Calculated properties

Ti$_{6}$TaNb [No. 25], 1 + 1 superlattice; DFT-PBEsol; energy of formation: 0.1 eV per atom
MgFePd$_{2}$ [No. 47]; PBEsol+DMFT (remark: not the ground state); largest lasting moment of a d shell in the paramagnet: 2.809 μB; largest instantaneous moment of a d shell: 2.900 μB
MnCo$_{3}$Ga$_{4}$ [No. 123]; DFT-PBEsol (remark: doubtful: a reported test of magnetic order or of stability may not show what is said of it); net moment: 0.3 μB per atom
BiSeCl [No. 186]; rVV10 (remark: doubtful: it includes the strain energy of another functional's geometry); energy of formation: -0.7 eV per atom
FePt$_{4}$Pd$_{3}$ [No. 139]; DFT (LDA) (remark: doubtful: it includes the strain energy of another functional's geometry); energy of formation: -0.1 eV per atom
Nb$_{2}$AlGa [No. 13], 2 + 2 superlattice; DFT-PBEsol; energy of formation: -0.3 eV per atom
TiPtCuAu [I-4m2]; EAM (force field) (remark: doubtful: it relaxed to a cell whose proportions differ from the given one's by over 8%); elastic constant C44: 71.74 GPa; highest zone-centre vibration of the computed cell: 239.4 cm⁻¹; Poisson's ratio (Hill average): 0.401
Pt5Pb [Cmmm]; DFT-PBEsol; volume: 16 Å³ per atom
NbVC$_{2}$ [No. 123], 1 + 1 superlattice; DFT-r2SCAN; computed band gap: 0.0 eV
NiSnBiSb [No. 6], 1 + 1 superlattice; WC; density of states within about 0.4 eV of the Fermi level: 0.613 states/eV per atom
Cs3CuAgI [Pmma], 2 + 2 superlattice; DFT-r2SCAN; energy of formation: -0.4 eV per atom
Nb$_{2}$CoIrSi$_{2}$ [No. 115], 2 + 2 superlattice; DFT-HSE06; density: 8.678 g/cm³; mean distance to the nearest neighbour: 2.463 Å; lattice constant a: 4.042 Å; lattice constant c: 11.55 Å; mean distance from Co to its 8 nearest neighbours: 2.440 Å; mean distance from Ir to its 8 nearest neighbours: 2.529 Å
Rb$_{2}$Sn$_{2}$AsBi [No. 156]; DFT-HSE06; lattice constant a: 4.375 Å; lattice constant c: 13.56 Å; density: 5.112 g/cm³; mean distance to the nearest neighbour: 3.116 Å; mean distance from Sn to its 3 nearest neighbours: 2.872 Å
Ag$_{2}$AlInSe$_{4}$ [No. 6], 1 + 1 superlattice; SCAN+rVV10 (remark: doubtful: it includes the strain energy of another functional's geometry); energy of formation: -0.5 eV per atom
Mg$_{2}$Zn$_{2}$Cd$_{2}$S$_{4}$TeSe [No. 8], 1 + 1 superlattice; DFT-r2SCAN; density: 4.171 g/cm³; mean distance to the nearest neighbour: 2.439 Å; lattice constant a: 21.30 Å; lattice constant b: 4.105 Å; lattice constant c: 7.140 Å; β of the conventional cell: 109.5 °
chalcopyrite CuTlSe$_{2}$; MS-B86bl; computed band gap: 0.0 eV